Fe3PtNi4 (space group R-3m) was studied in PBEsol, where its average DOS within approximately ±0.2 eV of the Fermi level equals 0.999 states/eV per atom, its spin polarization near the Fermi level equals -67.18 % and its largest atomic spin magnetic moment equals 2.624 μB. O₄SiZn₂ (space group I4̄2d) (+1.5% (001) biaxial strain) was studied in r²SCAN (remark: doubtful), where its harmonic mean of the directional hole effective masses equals 2.740 m_e.